First-principles data

Within r2SCAN+U, Gd2MgCoO6 in R-3 is found to have an electron mass (in the ab plane) of 11 m_e.